Relaxed structures from a DFT study of Mn on Ga's site next to O on N's site in GaN (P63mc)

They can include metastable forms and reference structures, such as a clean host or a free molecule. Learned potentials proposed many of the starting structures, and made any amorphous part.

A periodic cell (Ga149MnN149O, charge +2, net moment 3 μB), relaxed in r2SCAN:
300
Lattice="15.919 0 0 -7.9595 13.7863 0 0 0 15.5531" pbc="T T T"
Mn -0.001 1.769 0.006
Ga 6.367 1.84 0.002
Ga 9.549 1.84 0.002
Ga 3.201 1.86 0.025
Ga 12.715 1.86 0.025
Ga 4.786 4.603 0.001
Ga 7.958 4.595 -0.001
Ga 11.13 4.603 0.001
Ga -1.66 4.661 0.013
Ga 1.658 4.661 0.013
Ga 6.368 7.348 -0.001
Ga 9.549 7.348 -0.001
Ga -3.195 7.37 -0.001
Ga -0.001 7.378 0.003
Ga 3.192 7.37 -0.001
Ga -4.778 10.104 0.002
Ga -1.594 10.119 0
Ga 1.591 10.119 0
Ga 4.775 10.104 0.002
Ga 7.958 10.086 0.004
Ga -6.374 12.816 0.022
Ga 6.371 12.816 0.022
Ga -3.184 12.864 0.007
Ga -0.001 12.868 0.002
Ga 3.182 12.864 0.007
N -0.001 1.813 1.856
N -1.588 4.591 1.935
N 1.585 4.591 1.935
N 4.769 4.591 1.949
N 11.148 4.591 1.949
N -3.183 7.349 1.949
N 3.181 7.349 1.949
N 3.177 1.835 1.958
N 6.363 1.837 1.951
N 9.553 1.837 1.951
N 12.739 1.835 1.958
N 7.958 4.591 1.95
N 6.365 7.347 1.951
N 9.551 7.347 1.951
N -0.001 7.354 1.95
N -4.777 10.104 1.952
N -1.594 10.11 1.951
N 1.591 10.11 1.951
N 4.774 10.104 1.952
N 7.958 10.101 1.954
N -6.369 12.851 1.96
N -3.188 12.866 1.955
N -0.001 12.868 1.953
N 3.185 12.866 1.955
N 6.367 12.851 1.96
Ga 1.621 0.882 2.6
Ga 4.785 0.911 2.601
Ga 7.958 0.917 2.595
Ga 11.131 0.911 2.601
Ga 14.295 0.882 2.6
Ga -0.001 3.698 2.578
Ga 3.189 3.676 2.603
Ga 6.368 3.675 2.595
Ga 9.548 3.675 2.595
Ga 12.727 3.676 2.603
Ga -1.592 6.448 2.598
Ga 1.59 6.448 2.598
Ga 4.775 6.433 2.594
Ga 7.958 6.43 2.593
Ga 11.141 6.433 2.595
Ga -3.183 9.19 2.595
Ga -0.001 9.198 2.595
Ga 3.18 9.19 2.595
Ga 6.365 9.182 2.597
Ga 9.552 9.182 2.597
Ga -4.766 11.933 2.603
Ga -1.59 11.947 2.596
Ga 1.588 11.947 2.596
Ga 4.763 11.933 2.603
Ga 7.958 11.926 2.609
N 1.584 0.918 4.535
N 4.772 0.918 4.547
N 7.958 0.919 4.545
N 11.145 0.918 4.547
N 14.333 0.918 4.535
N -0.001 3.661 4.516
N 3.179 3.675 4.544
N 6.365 3.675 4.544
N 9.552 3.675 4.544
N 12.737 3.675 4.544
N -1.591 6.428 4.542
N 1.588 6.428 4.542
N 4.773 6.431 4.544
N 7.958 6.431 4.544
N 11.144 6.431 4.544
N -3.184 9.189 4.545
N -0.001 9.19 4.544
N 3.182 9.189 4.545
N 6.366 9.188 4.547
N 9.551 9.188 4.547
N -4.777 11.947 4.55
N -1.594 11.948 4.546
N 1.591 11.948 4.546
N 4.775 11.947 4.55
N 7.958 11.944 4.552
Ga -0.001 1.833 5.192
Ga 3.185 1.838 5.188
Ga 6.368 1.838 5.188
Ga 9.549 1.838 5.188
Ga 12.731 1.838 5.188
Ga -1.594 4.594 5.184
Ga 1.592 4.594 5.184
Ga 4.777 4.596 5.187
Ga 7.958 4.595 5.185
Ga 11.139 4.596 5.187
Ga 6.367 7.35 5.185
Ga 9.549 7.35 5.185
Ga -3.187 7.352 5.185
Ga -0.001 7.355 5.186
Ga 3.184 7.352 5.185
Ga -4.777 10.105 5.189
Ga -1.593 10.11 5.186
Ga 1.591 10.11 5.186
Ga 4.774 10.105 5.189
Ga 7.958 10.101 5.191
Ga -6.369 12.858 5.192
Ga -3.183 12.865 5.19
Ga -0.001 12.867 5.187
Ga 3.181 12.865 5.19
Ga 6.366 12.858 5.192
N -0.001 1.84 7.14
N 3.179 1.837 7.138
N 6.365 1.838 7.139
N 9.551 1.838 7.139
N 12.737 1.837 7.138
N -1.59 4.594 7.135
N 1.587 4.594 7.135
N 4.772 4.594 7.138
N 7.958 4.594 7.137
N 11.144 4.594 7.138
N -3.185 7.353 7.136
N -0.001 7.354 7.136
N 3.182 7.353 7.136
N 6.366 7.352 7.137
N 9.55 7.352 7.137
N -4.778 10.111 7.14
N -1.594 10.111 7.137
N 1.591 10.111 7.137
N 4.775 10.111 7.14
N 7.958 10.111 7.142
N -6.37 12.87 7.142
N -3.187 12.868 7.141
N -0.001 12.868 7.138
N 3.184 12.868 7.141
N 6.367 12.87 7.141
Ga 1.592 0.918 7.78
Ga 4.776 0.919 7.777
Ga 7.958 0.919 7.777
Ga 11.14 0.919 7.777
Ga 14.324 0.918 7.78
Ga -0.001 3.679 7.778
Ga 3.184 3.677 7.774
Ga 6.367 3.676 7.776
Ga 9.549 3.676 7.776
Ga 12.733 3.677 7.774
Ga -1.594 6.438 7.772
Ga 1.591 6.438 7.772
Ga 4.775 6.435 7.775
Ga 7.958 6.433 7.775
Ga 11.141 6.435 7.775
Ga -3.185 9.193 7.775
Ga -0.001 9.195 7.774
Ga 3.182 9.193 7.775
Ga 6.366 9.189 7.777
Ga 9.551 9.189 7.777
Ga -4.776 11.947 7.778
Ga -1.592 11.949 7.776
Ga 1.589 11.949 7.776
Ga 4.773 11.947 7.778
Ga 7.958 11.946 7.779
N 1.588 0.922 9.741
N 4.771 0.922 9.734
N 7.958 0.921 9.731
N 11.145 0.922 9.734
N 14.328 0.922 9.741
N -0.001 3.683 9.741
N 3.182 3.677 9.734
N 6.366 3.677 9.73
N 9.55 3.677 9.73
N 12.735 3.677 9.734
N -1.594 6.439 9.728
N 1.591 6.439 9.728
N 4.774 6.435 9.729
N 7.958 6.434 9.729
N 11.142 6.435 9.729
N -3.186 9.195 9.729
N -0.001 9.196 9.727
N 3.183 9.195 9.729
N 6.366 9.192 9.731
N 9.55 9.192 9.731
N -4.78 11.952 9.735
N -1.594 11.952 9.73
N 1.591 11.952 9.73
N 4.777 11.952 9.735
N 7.958 11.951 9.738
Ga -0.001 1.843 10.353
Ga 3.185 1.84 10.365
Ga 6.368 1.84 10.366
Ga 9.549 1.84 10.366
Ga 12.731 1.84 10.365
Ga -1.602 4.608 10.354
Ga 1.599 4.608 10.354
Ga 4.78 4.6 10.363
Ga 7.958 4.597 10.365
Ga 11.137 4.6 10.363
Ga -3.19 7.36 10.362
Ga -0.001 7.362 10.36
Ga 3.187 7.36 10.362
Ga 6.368 7.353 10.365
Ga 9.548 7.353 10.365
Ga -4.778 10.111 10.366
Ga -1.594 10.114 10.365
Ga 1.591 10.114 10.365
Ga 4.776 10.111 10.366
Ga 7.958 10.106 10.367
Ga -6.369 12.865 10.368
Ga -3.184 12.868 10.367
Ga -0.001 12.869 10.366
Ga 3.181 12.868 10.367
Ga 6.366 12.865 10.368
N 3.175 1.84 12.336
N 6.363 1.839 12.324
N 9.553 1.839 12.324
N 12.742 1.841 12.337
N -0.001 1.861 12.346
N -1.598 4.609 12.33
N 1.596 4.608 12.33
N 4.773 4.597 12.321
N 7.958 4.595 12.321
N 11.143 4.597 12.321
N -3.189 7.36 12.319
N -0.001 7.362 12.317
N 3.186 7.36 12.319
N 6.367 7.353 12.32
N 9.549 7.353 12.32
N -4.781 10.116 12.322
N -1.595 10.116 12.32
N 1.592 10.116 12.32
N 4.778 10.116 12.322
N 7.958 10.112 12.323
N -6.374 12.878 12.338
N -3.188 12.871 12.323
N -0.001 12.87 12.321
N 3.185 12.871 12.323
N 6.371 12.878 12.338
Ga 1.589 0.923 12.931
Ga 14.327 0.923 12.931
Ga -0.001 3.712 12.863
Ga -1.596 6.46 12.947
Ga 1.593 6.46 12.947
Ga 4.778 0.917 12.957
Ga 7.958 0.92 12.956
Ga 11.138 0.917 12.957
Ga 3.192 3.683 12.95
Ga 6.369 3.678 12.956
Ga 9.547 3.678 12.956
Ga 12.724 3.683 12.95
Ga 4.777 6.439 12.955
Ga 7.958 6.434 12.958
Ga 11.14 6.439 12.955
Ga -3.186 9.2 12.954
Ga -0.001 9.204 12.955
Ga 3.184 9.2 12.954
Ga 6.366 9.189 12.958
Ga 9.55 9.189 12.958
Ga -4.773 11.948 12.958
Ga 4.77 11.948 12.958
Ga 7.958 11.938 12.962
Ga -1.592 11.952 12.958
Ga 1.589 11.952 12.958
N 4.751 0.921 14.915
N 7.958 0.921 14.912
N 11.165 0.921 14.915
O -0.001 3.74 14.89
N 3.163 3.675 14.909
N 6.361 3.674 14.912
N 9.555 3.674 14.912
N 12.753 3.675 14.909
N -1.587 6.448 14.905
N 1.584 6.448 14.905
N 4.769 6.432 14.911
N 7.958 6.43 14.912
N 11.147 6.432 14.911
N -3.184 9.198 14.91
N -0.001 9.201 14.91
N 3.181 9.198 14.91
N 6.364 9.187 14.913
N 9.553 9.187 14.913
N 7.958 11.935 14.918
N -4.781 11.954 14.915
N -1.596 11.956 14.913
N 1.594 11.956 14.913
N 4.778 11.954 14.915
N 1.524 0.925 14.958
N 14.392 0.925 14.958

A periodic cell (Ga149MnN149O, charge +1, net moment 4 μB), relaxed in r2SCAN:
300
Lattice="15.919 0 0 -7.9595 13.7863 0 0 0 15.5531" pbc="T T T"
Ga -0.008 1.764 0.008
Ga 3.202 1.8 0.015
Ga 6.372 1.833 0.002
Ga 9.549 1.836 0
Ga 12.724 1.832 0.002
Ga -1.661 4.626 0.008
Ga 4.799 4.592 0.013
Ga 7.964 4.596 0.002
Ga 11.13 4.597 0
Ga -3.196 7.359 0
Ga -0.024 7.389 0.015
Ga 3.192 7.375 0.013
Ga 6.367 7.353 0.003
Ga 9.547 7.353 0
Ga -4.78 10.108 0
Ga -1.599 10.12 0.003
Ga 1.589 10.117 0.002
Ga 4.778 10.114 0.002
Ga 7.957 10.106 0
Ga -6.368 12.854 0
Ga -3.18 12.857 0.003
Ga 0 12.867 0.001
Ga 3.181 12.867 0
Ga 6.362 12.856 0
N 0.006 1.851 1.934
N -1.578 4.595 1.934
N 1.623 4.614 1.905
N 3.19 1.832 1.959
N 6.37 1.838 1.955
N 9.554 1.839 1.953
N 12.738 1.84 1.951
N 4.79 4.598 1.96
N 7.966 4.596 1.954
N 11.15 4.596 1.951
N -3.182 7.352 1.951
N -0.003 7.362 1.959
N 3.193 7.364 1.96
N 6.37 7.355 1.955
N 9.553 7.353 1.952
N -4.776 10.11 1.952
N -1.594 10.112 1.955
N 1.593 10.113 1.955
N 4.779 10.116 1.954
N 7.96 10.112 1.952
N -6.368 12.87 1.951
N -3.183 12.865 1.955
N 0 12.868 1.953
N 3.186 12.87 1.953
N 6.371 12.874 1.951
Ga 1.6 0.916 2.597
Ga 4.786 0.913 2.6
Ga 7.963 0.919 2.594
Ga 11.142 0.919 2.594
Ga 14.325 0.921 2.594
Ga 0.011 3.683 2.572
Ga 3.211 3.669 2.589
Ga 6.38 3.674 2.599
Ga 9.555 3.676 2.595
Ga 12.735 3.674 2.594
Ga -1.591 6.443 2.597
Ga 4.783 6.438 2.599
Ga 7.962 6.435 2.595
Ga 11.143 6.435 2.593
Ga 1.599 6.462 2.589
Ga -3.185 9.193 2.594
Ga -0.001 9.204 2.6
Ga 3.188 9.204 2.599
Ga 6.369 9.193 2.595
Ga 9.551 9.191 2.593
Ga -4.774 11.947 2.594
Ga -1.59 11.949 2.596
Ga 7.96 11.947 2.593
Ga 1.593 11.952 2.594
Ga 4.777 11.952 2.595
N 1.592 0.922 4.544
N 4.778 0.92 4.55
N 7.961 0.92 4.546
N 11.147 0.921 4.545
N 14.333 0.925 4.542
N 0.012 3.684 4.521
N 3.184 3.679 4.538
N 6.37 3.676 4.549
N 9.555 3.677 4.546
N 12.743 3.679 4.542
N -1.59 6.433 4.544
N 1.594 6.433 4.538
N 4.777 6.435 4.55
N 7.96 6.434 4.547
N 11.145 6.434 4.544
N -3.183 9.191 4.545
N 0.001 9.193 4.55
N 3.185 9.194 4.549
N 6.368 9.192 4.547
N 9.551 9.191 4.545
N -4.776 11.949 4.545
N -1.591 11.949 4.548
N 7.96 11.95 4.544
N 1.593 11.95 4.546
N 4.778 11.951 4.546
Ga 0.004 1.843 5.182
Ga 3.187 1.839 5.185
Ga 6.371 1.838 5.189
Ga 9.553 1.839 5.185
Ga 12.737 1.839 5.184
Ga -1.586 4.597 5.182
Ga 1.598 4.6 5.186
Ga 4.78 4.597 5.187
Ga 7.963 4.597 5.187
Ga 11.145 4.597 5.184
Ga -3.185 7.354 5.185
Ga 0.001 7.356 5.185
Ga 3.187 7.356 5.187
Ga 6.37 7.354 5.188
Ga 9.551 7.354 5.185
Ga -4.776 10.11 5.185
Ga -1.593 10.112 5.187
Ga 1.593 10.114 5.189
Ga 4.778 10.113 5.187
Ga 7.96 10.11 5.185
Ga -6.367 12.866 5.185
Ga -3.183 12.866 5.187
Ga 0.001 12.868 5.186
Ga 3.185 12.869 5.185
Ga 6.37 12.869 5.184
N 0.001 1.843 7.136
N 3.183 1.841 7.139
N 6.367 1.839 7.141
N 9.551 1.838 7.137
N 12.736 1.839 7.136
N -1.587 4.594 7.136
N 1.592 4.596 7.139
N 4.773 4.595 7.141
N 7.959 4.595 7.14
N 11.144 4.595 7.136
N -3.183 7.352 7.137
N 0.002 7.351 7.139
N 3.182 7.351 7.141
N 6.365 7.352 7.141
N 9.55 7.352 7.137
N -4.777 10.11 7.137
N -1.593 10.11 7.139
N 1.592 10.11 7.141
N 4.775 10.11 7.14
N 7.958 10.11 7.137
N -6.368 12.869 7.137
N -3.185 12.867 7.139
N 0 12.868 7.138
N 3.184 12.868 7.137
N 6.368 12.869 7.136
Ga 1.593 0.918 7.774
Ga 4.777 0.918 7.776
Ga 7.96 0.919 7.777
Ga 11.142 0.919 7.774
Ga 14.326 0.919 7.772
Ga 0.002 3.678 7.781
Ga 3.184 3.677 7.781
Ga 6.367 3.676 7.779
Ga 9.551 3.676 7.775
Ga 12.734 3.676 7.772
Ga -1.593 6.435 7.774
Ga 1.592 6.434 7.781
Ga 4.775 6.433 7.78
Ga 7.959 6.434 7.777
Ga 11.142 6.434 7.775
Ga -3.185 9.192 7.775
Ga -0.001 9.193 7.776
Ga 3.183 9.191 7.779
Ga 6.367 9.191 7.777
Ga 9.55 9.191 7.776
Ga -4.776 11.947 7.775
Ga -1.592 11.949 7.776
Ga 1.591 11.949 7.777
Ga 4.775 11.948 7.775
Ga 7.959 11.947 7.775
N 1.591 0.917 9.731
N 4.773 0.919 9.73
N 7.957 0.919 9.73
N 11.141 0.918 9.728
N 14.325 0.917 9.728
N -0.001 3.676 9.745
N 3.178 3.676 9.742
N 6.363 3.676 9.734
N 9.548 3.676 9.729
N 12.732 3.676 9.728
N -1.594 6.434 9.731
N 1.589 6.429 9.742
N 4.77 6.431 9.737
N 7.956 6.433 9.731
N 11.14 6.433 9.729
N -3.186 9.191 9.729
N -0.002 9.19 9.73
N 3.181 9.187 9.734
N 6.365 9.189 9.731
N 9.549 9.19 9.729
N -4.777 11.947 9.729
N -1.593 11.948 9.729
N 1.59 11.947 9.73
N 4.773 11.946 9.729
N 7.957 11.946 9.729
Ga -0.003 1.827 10.357
Ga 3.184 1.834 10.367
Ga 6.367 1.837 10.368
Ga 9.549 1.837 10.366
Ga 12.73 1.836 10.362
Ga -1.603 4.599 10.357
Ga 1.593 4.597 10.377
Ga 4.775 4.594 10.375
Ga 7.957 4.595 10.367
Ga 11.137 4.596 10.364
Ga -3.19 7.355 10.365
Ga -0.004 7.356 10.367
Ga 3.182 7.353 10.375
Ga 6.365 7.352 10.37
Ga 9.547 7.353 10.367
Ga -4.779 10.109 10.366
Ga -1.595 10.111 10.366
Ga 1.59 10.111 10.369
Ga 4.774 10.108 10.367
Ga 7.957 10.107 10.367
Ga -6.369 12.861 10.365
Ga -3.185 12.865 10.366
Ga -0.002 12.867 10.368
Ga 3.181 12.866 10.366
Ga 6.365 12.862 10.364
N -0.005 1.828 12.328
N 3.182 1.831 12.325
N 6.365 1.836 12.323
N 9.549 1.838 12.32
N 12.731 1.836 12.318
N -1.604 4.597 12.328
N 4.766 4.59 12.336
N 7.955 4.595 12.322
N 11.138 4.596 12.319
N 3.174 7.348 12.336
N 6.36 7.349 12.325
N -3.19 7.353 12.32
N -0.008 7.355 12.325
N 9.546 7.351 12.321
N -4.78 10.108 12.32
N -1.597 10.11 12.319
N 1.589 10.109 12.323
N 4.772 10.107 12.322
N 7.955 10.107 12.321
N -6.371 12.863 12.32
N -3.187 12.864 12.319
N -0.002 12.866 12.321
N 3.182 12.866 12.32
N 6.365 12.863 12.319
N 1.582 4.59 12.369
Ga -0.026 3.662 12.874
Ga 1.596 0.907 12.953
Ga 4.781 0.91 12.961
Ga 7.958 0.917 12.96
Ga 11.136 0.915 12.957
Ga 14.312 0.907 12.951
Ga 3.192 3.656 12.969
Ga 6.369 3.672 12.963
Ga 9.545 3.674 12.957
Ga 12.717 3.67 12.951
Ga -1.601 6.444 12.953
Ga 4.772 6.432 12.968
Ga 7.955 6.432 12.961
Ga 11.136 6.434 12.957
Ga 1.578 6.451 12.969
Ga -3.188 9.193 12.958
Ga -0.006 9.2 12.961
Ga 3.18 9.195 12.963
Ga 6.364 9.188 12.961
Ga 9.548 9.189 12.959
Ga -4.776 11.944 12.958
Ga -1.593 11.948 12.958
Ga 1.589 11.949 12.96
Ga 4.771 11.944 12.957
Ga 7.956 11.942 12.957
N 1.589 0.925 14.909
N 4.786 0.901 14.914
N 7.961 0.918 14.913
N 11.142 0.919 14.911
N 14.319 0.919 14.907
O -0.085 3.628 14.867
N 3.218 3.624 14.944
N 6.377 3.672 14.916
N 9.552 3.674 14.911
N 12.731 3.67 14.907
N -1.589 6.429 14.909
N 4.767 6.429 14.922
N 7.957 6.432 14.914
N 11.141 6.432 14.912
N 1.563 6.49 14.944
N -3.185 9.191 14.912
N -0.011 9.209 14.914
N 3.184 9.202 14.916
N 6.365 9.19 14.915
N 9.549 9.19 14.913
N -4.777 11.948 14.912
N -1.592 11.949 14.912
N 7.957 11.948 14.912
N 1.591 11.951 14.913
N 4.774 11.95 14.911
Mn 1.689 4.652 15.533

A periodic cell (Ga149MnN149O, net moment 5 μB), relaxed in r2SCAN:
300
Lattice="15.919 0 0 -7.9595 13.7863 0 0 0 15.5531" pbc="T T T"
Ga -0.013 1.767 0.016
Ga 3.203 1.843 0.001
Ga 9.547 1.837 0.001
Ga 12.724 1.832 0.005
Ga -1.661 4.621 0.016
Mn 1.623 4.614 0.015
Ga 7.962 4.597 0.001
Ga 11.129 4.597 0.002
Ga -3.185 7.357 0
Ga 0.013 7.368 0.001
Ga 6.364 7.351 -0.001
Ga 9.55 7.354 0.001
Ga -4.778 10.11 0
Ga -1.595 10.116 0.003
Ga 4.777 10.113 0.001
Ga 7.959 10.109 0.001
Ga -6.365 12.866 0
Ga -3.181 12.863 0.003
Ga -0.002 12.867 0
Ga 3.18 12.865 0.001
Ga 6.361 12.856 0.002
N -0.005 1.846 1.945
N -1.588 4.588 1.945
N 3.186 1.837 1.957
N 6.367 1.838 1.953
N 9.551 1.839 1.954
N 12.733 1.838 1.955
N 4.776 4.594 1.954
N 7.962 4.596 1.955
N 11.144 4.595 1.954
N -3.182 7.35 1.952
N -0.001 7.357 1.957
N 3.182 7.355 1.954
N 6.367 7.353 1.953
N 9.552 7.353 1.954
N -4.777 10.11 1.953
N -1.595 10.111 1.956
N 1.591 10.111 1.953
N 4.777 10.113 1.955
N 7.96 10.112 1.954
N -6.37 12.872 1.952
N -3.185 12.866 1.956
N -0.001 12.867 1.953
N 3.183 12.868 1.954
N 6.367 12.869 1.954
N 1.585 4.593 2.055
Ga 1.598 0.925 2.594
Ga 4.776 0.92 2.593
Ga 7.957 0.919 2.591
Ga 11.138 0.917 2.594
Ga 14.322 0.919 2.598
Ga 0.01 3.683 2.616
Ga 3.179 3.68 2.604
Ga 6.365 3.678 2.591
Ga 9.549 3.676 2.594
Ga 12.732 3.674 2.598
Ga -1.585 6.437 2.594
Ga 1.592 6.429 2.604
Ga 4.771 6.432 2.589
Ga 7.957 6.434 2.592
Ga 11.143 6.435 2.593
Ga -3.184 9.191 2.593
Ga 0 9.192 2.593
Ga 3.183 9.189 2.591
Ga 6.366 9.19 2.592
Ga 9.55 9.191 2.593
Ga -4.776 11.949 2.593
Ga -1.593 11.949 2.594
Ga 1.59 11.947 2.591
Ga 4.774 11.947 2.594
Ga 7.959 11.949 2.593
N 1.588 0.921 4.547
N 4.775 0.917 4.547
N 7.959 0.919 4.545
N 11.142 0.919 4.547
N 14.326 0.919 4.547
N 6.369 3.676 4.546
N 9.551 3.676 4.547
N 12.734 3.677 4.547
N -1.593 6.431 4.547
N 4.775 6.434 4.546
N 7.959 6.434 4.545
N 11.142 6.434 4.546
N -3.185 9.19 4.545
N -0.002 9.193 4.548
N 3.184 9.194 4.546
N 6.367 9.192 4.545
N 9.55 9.191 4.545
N -4.778 11.948 4.545
N -1.593 11.949 4.547
N 1.591 11.949 4.545
N 4.775 11.95 4.547
N 7.958 11.949 4.546
N -0.013 3.67 4.567
N 3.191 3.672 4.564
N 1.591 6.444 4.564
Ga -0.003 1.836 5.195
Ga 3.185 1.838 5.19
Ga 6.367 1.839 5.183
Ga 9.549 1.838 5.185
Ga 12.733 1.838 5.186
Ga -1.596 4.595 5.195
Ga 1.592 4.597 5.177
Ga 4.777 4.596 5.188
Ga 7.958 4.596 5.183
Ga 11.141 4.596 5.185
Ga -3.185 7.353 5.184
Ga 0 7.355 5.19
Ga 3.184 7.355 5.188
Ga 6.366 7.353 5.182
Ga 9.55 7.353 5.184
Ga -4.777 10.11 5.184
Ga -1.593 10.111 5.184
Ga 1.591 10.11 5.183
Ga 4.775 10.11 5.183
Ga 7.958 10.11 5.184
Ga -6.369 12.868 5.184
Ga -3.184 12.867 5.184
Ga -0.001 12.868 5.184
Ga 3.182 12.867 5.185
Ga 6.366 12.866 5.185
N -0.002 1.836 7.148
N 3.182 1.836 7.143
N 6.367 1.838 7.137
N 9.55 1.838 7.138
N 12.733 1.838 7.139
N -1.596 4.596 7.148
N 1.589 4.595 7.139
N 4.777 4.596 7.142
N 7.959 4.596 7.137
N 11.142 4.596 7.139
N -3.186 7.353 7.137
N -0.004 7.354 7.143
N 3.184 7.354 7.142
N 6.368 7.354 7.136
N 9.551 7.353 7.137
N -4.777 10.11 7.137
N -1.594 10.111 7.137
N 1.591 10.111 7.137
N 4.775 10.111 7.137
N 7.959 10.11 7.137
N -6.369 12.866 7.137
N -3.185 12.866 7.137
N -0.001 12.868 7.138
N 3.182 12.867 7.138
N 6.366 12.867 7.139
Ga 1.592 0.916 7.778
Ga 4.776 0.918 7.776
Ga 7.957 0.919 7.777
Ga 11.14 0.918 7.777
Ga 14.324 0.917 7.778
Ga 0.001 3.678 7.779
Ga 3.182 3.678 7.775
Ga 6.368 3.676 7.776
Ga 9.549 3.677 7.776
Ga 12.731 3.676 7.778
Ga -1.595 6.436 7.778
Ga 1.592 6.433 7.775
Ga 4.777 6.435 7.775
Ga 7.958 6.434 7.776
Ga 11.141 6.435 7.776
Ga -3.185 9.192 7.776
Ga -0.001 9.193 7.776
Ga 3.183 9.192 7.776
Ga 6.366 9.191 7.776
Ga 9.55 9.191 7.776
Ga -4.776 11.948 7.776
Ga -1.593 11.948 7.776
Ga 1.59 11.948 7.777
Ga 4.774 11.947 7.776
Ga 7.959 11.947 7.776
N 1.59 0.916 9.731
N 4.777 0.918 9.727
N 7.958 0.919 9.73
N 11.141 0.919 9.73
N 14.323 0.917 9.733
N -0.002 3.676 9.74
N 3.182 3.677 9.731
N 6.368 3.675 9.727
N 9.549 3.676 9.729
N 12.731 3.675 9.733
N -1.596 6.435 9.731
N 1.591 6.433 9.731
N 4.777 6.435 9.725
N 7.959 6.434 9.729
N 11.141 6.434 9.73
N -3.185 9.191 9.729
N -0.001 9.194 9.727
N 3.182 9.194 9.727
N 6.367 9.191 9.729
N 9.55 9.191 9.73
N -4.777 11.948 9.729
N -1.593 11.948 9.729
N 1.59 11.948 9.73
N 4.774 11.948 9.729
N 7.958 11.948 9.73
Ga -0.001 1.831 10.359
Ga 3.185 1.836 10.364
Ga 6.366 1.839 10.37
Ga 9.548 1.838 10.368
Ga 12.73 1.836 10.368
Ga -1.6 4.599 10.359
Ga 1.596 4.599 10.373
Ga 4.778 4.598 10.364
Ga 7.957 4.596 10.368
Ga 11.138 4.597 10.368
Ga -3.187 7.355 10.369
Ga -0.002 7.356 10.364
Ga 3.186 7.355 10.364
Ga 6.366 7.353 10.369
Ga 9.549 7.353 10.369
Ga -4.777 10.11 10.368
Ga -1.593 10.111 10.368
Ga 1.591 10.11 10.37
Ga 4.774 10.109 10.368
Ga 7.958 10.109 10.368
Ga -6.368 12.864 10.369
Ga -3.184 12.867 10.368
Ga -0.002 12.867 10.369
Ga 3.181 12.866 10.368
Ga 6.365 12.863 10.368
N -0.004 1.831 12.326
N 3.183 1.829 12.31
N 6.366 1.839 12.322
N 9.549 1.838 12.322
N 12.732 1.837 12.323
N -1.601 4.597 12.326
N 1.587 4.594 12.344
N 4.781 4.6 12.31
N 7.959 4.597 12.32
N 11.14 4.596 12.322
N -3.187 7.353 12.323
N -0.009 7.358 12.31
N 3.19 7.356 12.31
N 6.368 7.354 12.322
N 9.551 7.353 12.322
N -4.777 10.11 12.322
N -1.595 10.111 12.32
N 1.591 10.109 12.322
N 4.776 10.111 12.32
N 7.959 10.11 12.322
N -6.37 12.866 12.323
N -3.185 12.865 12.32
N -0.002 12.867 12.322
N 3.182 12.867 12.322
N 6.366 12.865 12.322
Ga -0.012 3.67 12.879
Ga 1.6 0.917 12.954
Ga 4.775 0.917 12.963
Ga 7.956 0.919 12.961
Ga 11.137 0.916 12.961
Ga 14.317 0.912 12.957
Ga 3.204 3.666 12.967
Ga 6.366 3.679 12.963
Ga 9.546 3.676 12.96
Ga 12.723 3.673 12.957
Ga -1.59 6.443 12.954
Ga 4.774 6.433 12.961
Ga 7.957 6.434 12.962
Ga 11.14 6.435 12.961
Ga 1.592 6.457 12.967
Ga -3.185 9.193 12.96
Ga -0.003 9.193 12.963
Ga 3.184 9.189 12.963
Ga 6.366 9.19 12.962
Ga 9.55 9.191 12.96
Ga -4.775 11.948 12.96
Ga -1.594 11.948 12.961
Ga 1.589 11.946 12.961
Ga 4.772 11.945 12.96
Ga 7.958 11.946 12.961
N 1.588 0.932 14.91
N 4.784 0.9 14.914
N 7.96 0.918 14.914
N 11.14 0.918 14.914
N 14.315 0.913 14.912
O -0.144 3.594 14.852
N 3.266 3.622 14.877
N 6.386 3.677 14.914
N 9.553 3.675 14.913
N 12.723 3.67 14.912
N -1.583 6.425 14.91
N 4.776 6.435 14.913
N 7.961 6.435 14.915
N 11.145 6.433 14.915
N 1.585 6.533 14.877
N -3.185 9.19 14.914
N -0.013 9.209 14.914
N 3.193 9.208 14.914
N 6.369 9.193 14.915
N 9.551 9.192 14.914
N -4.778 11.949 14.914
N -1.593 11.948 14.914
N 1.59 11.95 14.914
N 4.774 11.951 14.913
N 7.959 11.951 14.915
Ga 4.778 4.587 15.548
Ga 3.177 7.36 15.548
Ga 6.366 1.839 15.55
Ga 1.591 10.109 15.55
